Within an optimally tuned hybrid (PBE-based), AgMgGaSe3 (Cm) is found to have a tuned amount of Fock exchange in the short range of 33.7 % and a spread of the Wannier function used for tuning of 2.44 Å².
Nb3Rh (Pm-3n) was studied in DFT-r2SCAN, where its spin polarization of the current (negative for minority spin) equals 0.00 %, its lowest plasma frequency ωp along any direction equals 3.84 eV, its maximum plasma frequency over all directions equals 3.84 eV, its resistivity scaling figure of merit ρ0 × λ equals 14.8 10⁻¹⁶ Ω m², its resistivity–mean free path product along the most favorable axis equals 14.8 10⁻¹⁶ Ω m² and its ρ0λ along the worst transport axis equals 14.8 10⁻¹⁶ Ω m².
Within r²SCAN+rVV10, hexagonal Al4SiC4 (P6_3mc, no. 186) is found to have a lattice contribution to the thermal conductivity at 300 K, maximized over direction (Boltzmann equation, r2SCAN functional) of 33.59 W/m·K.
Within the Bethe-Salpeter equation for an X-ray absorption spectrum (on r²SCAN's bands), monoclinic Na3BS3 (sodium orthothioborate) (C2/c, no. 15) is found to have a σ_abs at the first S K-edge XAS peak (BSE) of 0.09 Mb.
tetragonal ordered BeTe0.6Se0.4 (I-4m2, no. 119) was studied in DFT-r2SCAN, where its calculated VBM–CBM gap equals 2.33 eV.
Within DFT-HSE06, monoclinic HgTeO4 (P2/c, no. 13) is found to have a calculated Eg^dir of 3.32 eV, a ρ of 7.29 g cm⁻³ and a ΔE vs. competing phases of -26 meV per atom.
Within DFT-r2SCAN, cubic Fe3NiH (Pm-3m, no. 221) is found to have a calculated VBM–CBM gap of 0.00 eV.
orthorhombic Li2Ca6Zn (Fmmm, no. 69) was studied in r²SCAN, with independent particles, where its imaginary part of the film's refractive index at 248 nm equals 1.21 and its film refractive index at 248 nm equals 1.13.
Within r²SCAN+rVV10, monoclinic BaGaBi2 (C2/c, no. 15) is found to have a bulk modulus K of 33 GPa.
Within DFT-r2SCAN, monoclinic Sm2AlGe6 (C2/m, no. 12) is found to have an E_form of -0.48 eV per atom.
Within DFT-r2SCAN, orthorhombic TmRuZn (Pnma, no. 62) is found to have a ρ of 10.38 g cm⁻³, a ΔE vs. competing phases of 75 meV per atom and a density of states at the Fermi level of 0.51 per eV per atom.
orthorhombic Zr2PtSi2 (Immm, no. 71) was studied in the bands' velocities (r²SCAN, with PBEsol's spin-orbit correction), where its Drude plasma energy at the r2SCAN level, with any correction for the spin-orbit interaction equals 4.10 eV.